First-principles data

Crystal; Symmetry; System; Functional; Remark; Result
indium gallium oxide (amorphous, 1 In per 1 Ga); -; O atom (of those within 4 Å) whose 1s level changes most at an O vacancy holding one H (charge +1); HSE06 ΔSCF on r2SCAN geometries; "not checked against measurements; a learned potential made the glass; without the cell's charged background, about 0.2 eV higher per unit of positive charge; some sites include a lasting rearrangement of the glass"; "avg. ΔBE(O 1s) (12 sites, vs. mean O BE of the defect-free film) 0.04 eV; O 1s core-level binding energy shift relative to the O average in the defect-free film (minimum over 12 sites) -0.32 eV; O 1s binding energy minus its mean over O atoms in the defect-free film, highest of 12 sites 0.58 eV"
Ru(0001) with 1 ML of H in fcc sites; -; "O atom (in C3H7O; bonded to C, and to 3 Ru of the surface) of reacted acetone (turned into C3H7O (with H from the slab, on Ru)), coverage 0.99 per nm²"; RPBE ΔSCF on r2SCAN+rVV10 geometries; "not checked against measurements; other products may be lower"; core-level O 1s binding-energy shift (relative to O bonded to C in gaseous acetone, after adding the adsorbate-free surface's work function) -1.70 eV
bare Mo(110); -; "O atom (bonded to C, and to 2 Mo of the surface; one of 2 alike) of intact adsorbed CoCp(CO)2, coverage 0.89 per nm²"; PBEsol ΔSCF on r2SCAN+rVV10 geometries; not checked against measurements; core-level O 1s binding-energy shift (relative to O bonded to C in gaseous CoCp(CO)2, after adding the adsorbate-free surface's work function) -2.88 eV
SiO2 on Si(001) (model 3); -; "O atom (bonded to 2 Si at 1.63 to 1.64 Å with an angle of 131°; 5.3 Å from the defect's centre; 1.6 Å into the amorphous SiO2 from the interface) at a regular Si-Si bond with added F (charge +1; 0.6 Å into the Si from the interface) in a stack"; HSE06 ΔSCF; "atoms' shifts narrowly missed their lab check; one small model of the interface; the passivant doesn't stay bonded at the defect; the named bond stays whole, and another breaks"; O 1s binding energy shift with respect to the same atom without the defect 0.34 eV
gallium zinc oxide (amorphous, 5 Ga per 1 Zn); -; "O atom (neighbours Ga at 1.81 Å (which has 4 O), Ga at 1.86 Å (5 O), Ga at 2.29 Å (4 O); 2.44 Å from the defect) at interstitial H (charge -1; as H on metal; nearest metals Zn at 1.7 Å, Ga at 1.7 Å, Zn at 3.1 Å, Ga at 3.2 Å and Zn at 3.2 Å)"; r2SCAN ΔSCF; "not checked against measurements; a learned potential made the glass; usually not the lowest form at this charge; includes a lasting rearrangement of the glass; without the cell's charged background, about 0.2 eV higher per unit of positive charge"; ΔEB(O 1s) with respect to the pristine-film O average -0.55 eV
α-quartz GeO2; -; Mg incorporated on the Ge sublattice, charge -2, atom: O with 1 Ge at 1.69 Å and 1 Mg at 1.93 Å, 1.9 Å from the defect; PBEsol ΔSCF on r2SCAN geometries; such values missed their lab check; ΔEB(O 1s) relative to the perfect crystal -3.08 eV
amorphous InGaZnO4 of low density (5.24 g/cm³); -; "O atom (neighbours Ga at 1.82 Å (which has 4 O), Zn at 1.94 Å (3 O), Zn at 1.96 Å (4 O); 2.62 Å from the defect) at interstitial H (charge -1; as H on metal; nearest metals Zn at 1.7 Å, Zn at 1.8 Å, Zn at 2.9 Å, In at 3.0 Å and Ga at 3.6 Å)"; HSE06 ΔSCF on r2SCAN geometries; "not checked against measurements; a learned potential made the glass; usually not the lowest form at this charge; includes a lasting rearrangement of the glass; without the cell's charged background, about 0.2 eV higher per unit of positive charge"; ΔEB(O 1s) with respect to the pristine-film O average -0.77 eV
α-quartz SiO2; P3221, no. 154; pair made of S incorporated on the O sublattice and a Si vacancy defect, charge 0, atom: O with 1 S at 1.62 Å and 1 Si at 1.69 Å, 1.5 Å from the defect; r2SCAN ΔSCF; such values missed their lab check; "ΔEB(O 1s) relative to the perfect crystal 0.91 eV; O 1s initial-state CLS vs. defect-free bulk 1.64 eV; core-hole screening component of the oxygen 1s XPS chemical shift vs. the defect-free crystal -0.73 eV"
nitrided SiO2 on Si0.75Ge0.25(110) strained to Si; -; "O atom (bonded to 2 Si at 1.62 Å with an angle of 153°; 5.3 Å into the amorphous SiO2 from the interface) in a stack"; HSE06 ΔSCF; "atoms' shifts narrowly missed their lab check; one small model of the interface"; O 1s BE shift (reference: mean peak position inside the amorphous SiO2 film) 0.02 eV
adsorbate-free Si(100) with buckled Si-Si dimers in a p(2×2) arrangement; -; "O atom (in ClMoO2; bonded to Mo, and to Si of the surface) of the adsorbed product of the step MoO2Cl2 → MoO2Cl* + Cl*, coverage 0.85 per nm²"; HSE06 ΔSCF on r2SCAN+rVV10 geometries; "not checked against measurements; the product may have lower forms; less sure, as electrons probably drifted into a level that the hole pulls down"; O 1s core-level shift (CLS) from the line of O bound to Mo in gas-phase MoO2Cl2 -2.67 eV
bare (010) surface of NiSi (space group Pnma, b < a and b < c); -; "O atom (in CO; bonded to C) of reacted Ni(CO)4 (split into C3NiO3 (on Ni and Si) and CO (on Ni)), coverage 0.89 per nm²"; PBEsol ΔSCF on r2SCAN+rVV10 geometries; "not checked against measurements; the thin slab distorts; the surface is metastable, as it has a lower form; other products may be lower"; O 1s binding energy plus the adsorbate-free surface's work function minus the 1s binding energy of O bonded to C in gaseous Ni(CO)4 -2.78 eV
monoclinic HfO2; P21/c, no. 14; pair made of H in an interstitial position and H in an interstitial position, charge 0, atom: O with 3 Hf at 2.03 to 2.17 Å, 1.9 Å from the defect; PBEsol ΔSCF on r2SCAN geometries; such values missed their lab check; "O 1s BE shift referenced to the same crystallographic site in the pristine host -0.13 eV; O 1s BE shift referenced to the mean over O sites in the pristine host -0.37 eV"
amorphous In-Ga-Zn oxide (In:Ga:Zn = 2:1:2); -; O atom (neighbours Zn at 1.97 Å (which has 4 O), Zn at 2.04 Å (5 O), In at 2.11 Å (5 O), In at 2.18 Å (6 O)), defect-free, quenched sample 4; LAK ΔSCF on r2SCAN geometries; "not checked against measurements; a learned potential made the glass"; ΔEB(O 1s) with respect to the pristine-film O average 0.14 eV
amorphous In-Ga-Zn oxide (In:Ga:Zn = 3:2:1); -; "O atom (neighbours Zn at 2.06 Å (which has 5 O), In at 2.15 Å (5 O), In at 2.16 Å (6 O), In at 2.24 Å (6 O); 2.68 Å from the defect) at interstitial H (charge -1; as H on metal; nearest metals In at 1.9 Å, In at 1.9 Å, Zn at 2.7 Å, In at 3.2 Å and In at 3.3 Å)"; HSE06 ΔSCF on r2SCAN geometries; "not checked against measurements; a learned potential made the glass; usually not the lowest form at this charge; without the cell's charged background, about 0.2 eV higher per unit of positive charge"; ΔEB(O 1s) with respect to the pristine-film O average -0.88 eV
non-crystalline In–Ga–Zn oxide with [In]:[Ga]:[Zn] = 5:1:6; -; "O atom (neighbours Zn at 1.93 Å (which has 3 O), Zn at 2.03 Å (4 O), In at 2.06 Å (4 O), Zn at 2.15 Å (4 O); 2.59 Å from the defect) at interstitial H (charge -1; as H on metal; nearest metals Zn at 1.7 Å, Zn at 1.7 Å, Zn at 1.8 Å, In at 2.9 Å and Zn at 3.3 Å)"; LAK ΔSCF on r2SCAN geometries; "not checked against measurements; a learned potential made the glass; usually not the lowest form at this charge; includes a lasting rearrangement of the glass; without the cell's charged background, about 0.2 eV higher per unit of positive charge"; ΔEB(O 1s) with respect to the pristine-film O average 0.19 eV
amorphous Al2O3 capped with amorphous HfO2; -; "O atom (bonded to 4 Hf at 2.11 to 2.53 Å; 4.5 Å from the defect's centre; 3.4 Å into the amorphous HfO2 from the interface) at an O vacancy (charge +2; 4.1 Å into the amorphous HfO2 from the interface) in a stack"; r2SCAN ΔSCF on HSE06 geometries; "atoms' shifts narrowly missed their lab check; one small model of the interface"; O 1s binding energy shift with respect to the same atom without the defect 0.33 eV
monoclinic ZrO2; -; Ti incorporated on the Zr sublattice, charge 0, atom: O with 1 Ti at 1.88 Å and 2 Zr at 2.14 to 2.21 Å, 1.9 Å from the defect; r2SCAN ΔSCF; such values missed their lab check; "O 1s BE shift referenced to the same crystallographic site in the pristine host 0.13 eV; O 1s BE shift referenced to the mean over O sites in the pristine host -0.09 eV; initial-state component of the oxygen 1s XPS chemical shift, referenced to the same crystallographic site in the defect-free host 0.37 eV; final-state term of the O 1s CLS (referenced to the equivalent site in the defect-free bulk) -0.24 eV"
amorphous Al2O3 on amorphous InGaZn4O7; -; "O atom (bonded to 1 H at 0.96 Å, 1 Al at 1.90 Å and 1 In at 2.26 Å; bonded to the added H; 1.2 Å into the amorphous Al2O3 from the interface) at an O vacancy with added 2 H (charge +2; 0.1 Å into the amorphous Al2O3 from the interface) in a stack"; PBEsol ΔSCF on HSE06 geometries; "atoms' shifts narrowly missed their lab check; one small model of the interface; includes a wider rearrangement of the stack; atoms move off their sites"; "O 1s binding energy shift with respect to the same atom without the defect 1.67 eV; O 1s binding-energy shift excluding final-state screening, vs. the same atom with no defect 1.43 eV; final-state term of ΔEB(O 1s) relative to the same atom in the defect-free model 0.24 eV"
non-crystalline In–Ga–Zn oxide with [In]:[Ga]:[Zn] = 3:1:1; -; "O atom (neighbours Ga at 1.94 Å (which has 4 O), In at 2.07 Å (5 O), In at 2.24 Å (5 O), In at 2.39 Å (6 O); 2.27 Å from the defect) at an O vacancy holding one H (charge +1; as H on metal; the missing O was bonded to 2 In and 1 Ga; nearest metals Ga at 1.6 Å, In at 2.2 Å, In at 2.6 Å, In at 3.2 Å and In at 3.6 Å)"; HSE06 ΔSCF on r2SCAN geometries; "not checked against measurements; a learned potential made the glass; without the cell's charged background, about 0.2 eV higher per unit of positive charge"; ΔEB(O 1s) with respect to the pristine-film O average 0.87 eV
non-crystalline In–Ga–Zn oxide with [In]:[Ga]:[Zn] = 1:1:4; -; O atom (neighbours Zn at 1.94 Å (which has 4 O), Zn at 1.96 Å (4 O), Zn at 1.97 Å (4 O), Zn at 2.05 Å (5 O)), defect-free, quenched sample 4; LAK ΔSCF on r2SCAN geometries; "not checked against measurements; a learned potential made the glass"; ΔEB(O 1s) with respect to the pristine-film O average -0.16 eV
TiN(111)/Hf0.5Zr0.5O2 (orthorhombic)/TiN(111) + 5.6 O/nm²; -; "O atom (bonded to 2 Zr at 2.03 to 2.09 Å and 1 Hf at 2.05 Å; 3.8 Å into the orthorhombic Hf0.5Zr0.5O2 from the electrode's outer plane that the polarization points away from) in a stack"; PBEsol ΔSCF on r2SCAN geometries; "atoms' shifts narrowly missed their lab check; one small model of the interface; the oxide has a head-to-head domain wall; the shift's zero is unsure by a few tenths of an eV"; "ΔEB(O 1s) relative to the average at 3–5.5 Å from the metal in orthorhombic Hf0.5Zr0.5O2 -0.49 eV; initial-state part of the O 1s shift (relative to the mean line 3 to 5.5 Å from the metal in the orthorhombic Hf0.5Zr0.5O2) -0.49 eV; final-state (screening) part of the O 1s shift (relative to the mean line 3 to 5.5 Å from the metal in the orthorhombic Hf0.5Zr0.5O2) 0.00 eV"
cubic In2O3; -; pair made of an O self-interstitial and an O self-interstitial, charge 0, atom: O with 1 O at 1.49 Å and 3 In at 2.13 to 2.22 Å, bonded to the defect's own O; PBEsol ΔSCF on r2SCAN geometries; such values missed their lab check; ΔEB(O 1s) relative to the perfect crystal 2.07 eV
Al2O3 on (001)-oriented Ge; -; "O atom (bonded to 3 Al at 1.75 to 2.17 Å; 5.4 Å into the amorphous Al2O3 from the interface) in a stack"; PBEsol ΔSCF on HSE06 geometries; "atoms' shifts narrowly missed their lab check; one small model of the interface"; "O 1s BE shift (reference: mean peak position inside the amorphous Al2O3 film) -0.51 eV; O 1s XPS shift (initial-state part, referenced to the average peak position inside the amorphous Al2O3 film) -0.41 eV; screening contribution to the O 1s binding energy shift relative to the average in the amorphous Al2O3 interior -0.10 eV"
beta-Ga2O3; C2/m, no. 12; Nb incorporated on the Ga sublattice, charge +2, on the Ga site with 6 O at 1.94 to 2.07 Å, atom: O with 1 Nb at 1.90 Å and 2 Ga at 1.91 to 2.09 Å, 1.9 Å from the defect; PBEsol ΔSCF on r2SCAN geometries; such values missed their lab check; "O 1s BE shift referenced to the same crystallographic site in the pristine host 1.41 eV; O 1s BE shift referenced to the mean over O sites in the pristine host 1.19 eV"
amorphous HfO2 between TiN(001) electrodes with 5.2 more O per nm²; -; "O atom (bonded to 1 Ti at 1.74 Å and 1 Hf at 2.12 Å with an angle of 151°; 1.7 Å from the defect's centre; 1.9 Å into the amorphous HfO2 from the electrode's outer plane) at a Ti vacancy (in the electrode's outer plane) in a stack"; LAK ΔSCF on r2SCAN geometries; "atoms' shifts narrowly missed their lab check; one small model of the interface; the stack has a lower, rebuilt form; atoms move off their sites"; O 1s binding energy shift with respect to the same atom without the defect -0.05 eV
amorphous In-Ga-Zn oxide (In:Ga:Zn = 10:1:1); -; "O atom (neighbours Ga at 1.88 Å (which has 4 O), In at 2.09 Å (5 O), In at 2.18 Å (5 O), In at 2.58 Å (6 O); 2.48 Å from the defect) at an O vacancy (charge +2; the missing O was bonded to 3 In; nearest metals In at 2.3 Å, In at 2.3 Å, In at 2.5 Å, In at 3.1 Å and In at 3.2 Å)"; HSE06 ΔSCF on r2SCAN geometries; "not checked against measurements; a learned potential made the glass; without the cell's charged background, about 0.2 eV higher per unit of positive charge"; ΔEB(O 1s) with respect to the pristine-film O average 0.70 eV
HfZrO4; Pc; W on Hf's site next to a vacancy of Hf, polar orthorhombic phase, Hf and Zr in alternate (001) planes, charge -2, atom: O with 2 Zr at 2.06 to 2.09 Å and 1 Hf at 2.12 Å, 2.3 Å from the defect; r2SCAN ΔSCF; such values missed their lab check; "O 1s BE shift referenced to the same crystallographic site in the pristine host -1.08 eV; O 1s BE shift referenced to the mean over O sites in the pristine host -0.87 eV; initial-state component of the oxygen 1s XPS chemical shift, referenced to the same crystallographic site in the defect-free host -0.97 eV; final-state term of the O 1s CLS (referenced to the equivalent site in the defect-free bulk) -0.11 eV"
amorphous SiO2 capped with amorphous HfO2; -; "O atom (bonded to 1 H at 0.96 Å, 1 Si at 1.67 Å and 1 Hf at 2.23 Å; bonded to the added H; 1.6 Å into the amorphous SiO2 from the interface) at interstitial H (charge +1; 2.1 Å into the amorphous SiO2 from the interface) in a stack"; HSE06 ΔSCF; "atoms' shifts narrowly missed their lab check; one small model of the interface; includes this model's interface dipole; not converged with the cell's size"; ΔBE(O 1s) vs. the interior mean of defect-free amorphous HfO2 3.67 eV
gallium zinc oxide (amorphous, 1 Ga per 1 Zn); -; "O atom (neighbours Ga at 1.91 Å (which has 4 O), Ga at 1.91 Å (4 O), Zn at 2.01 Å (3 O), Zn at 2.14 Å (4 O); 2.68 Å from the defect) at an O vacancy holding one H (charge +1; as H on metal; the missing O was bonded to 1 Ga and 3 Zn; nearest metals Zn at 1.7 Å, Zn at 1.8 Å, Zn at 2.6 Å, Ga at 3.2 Å and Ga at 3.2 Å)"; LAK ΔSCF on r2SCAN geometries; "not checked against measurements; a learned potential made the glass; includes a lasting rearrangement of the glass; without the cell's charged background, about 0.2 eV higher per unit of positive charge"; ΔEB(O 1s) with respect to the pristine-film O average 0.80 eV
amorphous SiO2 on amorphous InGaZnO4; -; "O atom (bonded to 2 Ga at 1.84 Å and 1 In at 2.34 Å; 1.7 Å from the defect's centre; 3.9 Å into the amorphous InGaZnO4 from the interface) at a Ga vacancy with added H (charge -2; 2.9 Å into the amorphous InGaZnO4 from the interface) in a stack"; r2SCAN ΔSCF on HSE06 geometries; "atoms' shifts narrowly missed their lab check; one small model of the interface; includes a wider rearrangement of the stack"; O 1s binding energy shift with respect to the same atom without the defect -1.21 eV
clean NiAl(110) surface; -; O atom (bonded to C and Si, and to Al of the surface) of intact adsorbed SiMe3(OMe), coverage 1.08 per nm²; RPBE ΔSCF on r2SCAN+rVV10 geometries; "not checked against measurements; the hole is probably overscreened in this small cell"; core-level O 1s binding-energy shift (relative to O bonded to C and Si in gaseous SiMe3(OMe), after adding the adsorbate-free surface's work function) 0.19 eV
HfO2 on In-terminated InP(001); -; "O atom (bonded to 3 Hf at 2.04 to 2.09 Å; 5.0 Å into the amorphous HfO2 from the interface) in a stack"; HSE06 ΔSCF; "atoms' shifts narrowly missed their lab check; one small model of the interface"; O 1s BE shift (reference: mean peak position inside the amorphous HfO2 film) -0.07 eV